Simulation summary

[r2SCAN meta-GGA] Pr3Pd4Ge4 (Immm), (103) surface: specific surface energy = 1.25 J/m2
[r2SCAN meta-GGA] LuCu4In(21-30) slab (P63mc, #186): specific surface energy = 1.62 J/m2
[r2SCAN meta-GGA] Ru3Si(111) slab (Fm-3m, #225) (remark: perhaps lowered by a distortion): specific surface energy = 1.87 J/m2
[r2SCAN+rVV10] Cs4O (I41/amd), (110) surface: specific surface energy = 0.07 J/m2
[r2SCAN meta-GGA] α-niobium dioxide(130) slab (I41/a, #88): specific surface energy = 1.25 J/m2
[r2SCAN+rVV10] Hf4IrTl(001) slab (P4/mmm, #123): specific surface energy = 1.55 J/m2
[r2SCAN meta-GGA] HfTi2O6(10-1) slab (C2/m, #12): specific surface energy = 0.92 J/m2
[r2SCAN meta-GGA] GaTiTaO6(011) slab (Pna21, #33): specific surface energy = 1.30 J/m2
[r2SCAN meta-GGA] Ti5O2(22-1) slab (C2/c, #15): specific surface energy = 2.03 J/m2
[r2SCAN meta-GGA] ordered YMg0.5Zn1.5(10-13) slab (P-3m1, #164): specific surface energy = 1.22 J/m2
[r2SCAN meta-GGA] Hf3Al2(101) slab (P42/mnm, #136): specific surface energy = 1.94 J/m2
[r2SCAN meta-GGA] Ge19Sb4I4 (P-43n), (100) surface: specific surface energy = 0.69 J/m2
[r2SCAN+rVV10] CaTe (F-43m), (331) surface (remark: may be polar): specific surface energy = 0.60 J/m2
[r2SCAN meta-GGA] Cu3AsS4(331) slab (P-43m, #215): specific surface energy = 0.33 J/m2
[r2SCAN meta-GGA] BaSr2Y6O12 (P-6), (11-20) surface: specific surface energy = 1.08 J/m2
[r2SCAN meta-GGA] S4N4 (I-42m), (103) surface (remark: perhaps lowered by a distortion): specific surface energy = 0.02 J/m2
[r2SCAN meta-GGA] LiInSnO4(001) slab (Imma, #74): specific surface energy = 1.09 J/m2
[r2SCAN meta-GGA] double perovskite strontium magnesium tungstate(110) slab (I4/m, #87): specific surface energy = 1.32 J/m2
[r2SCAN meta-GGA] SrRhCd2(112) slab (Cmcm, #63): specific surface energy = 0.79 J/m2
[r2SCAN meta-GGA] K2SiAs2(110) slab (Ibam, #72): specific surface energy = 0.25 J/m2
[r2SCAN meta-GGA] Sc4ZnAl3(110) slab (Im-3m, #229): specific surface energy = 1.44 J/m2
[r2SCAN meta-GGA] B6P (R-3m), (10-14) surface: specific surface energy = 3.33 J/m2
[r2SCAN+rVV10] Sc5AsSe5(20-1) slab (C2/m, #12): specific surface energy = 0.74 J/m2
[r2SCAN meta-GGA] Al2O3 (Pna21), (011) surface (remark: may be polar): specific surface energy = 1.56 J/m2 [observed: Al2O3 (phase not stated): mean surface energy 0.905 J/m² (polycrystal)]
[r2SCAN meta-GGA] Na3GaS3(001) slab (P21/c, #14): specific surface energy = 0.33 J/m2
[r2SCAN+rVV10] Cd4TeS3 (I-42m), (102) surface: specific surface energy = 0.49 J/m2
[r2SCAN+rVV10] Mg2CdZn2Te5(001) slab (I-4m2, #119) (remark: may be polar): specific surface energy = 1.38 J/m2
[r2SCAN+rVV10] Pb2PoTe (R-3m), (10-17) surface: specific surface energy = 0.41 J/m2
[r2SCAN meta-GGA] NdRh3H6(121) slab (Cm, #8): specific surface energy = 0.92 J/m2
[r2SCAN meta-GGA] HoNiCu4(131) slab (Cmmm, #65), spin-unpolarized: specific surface energy = 1.66 J/m2
[r2SCAN meta-GGA] Cu2Al2Se3S (C2), (110) surface: specific surface energy = 0.48 J/m2
[r2SCAN meta-GGA] PbSc2Te4 (P2/m), (001) surface (remark: may be polar): specific surface energy = 0.54 J/m2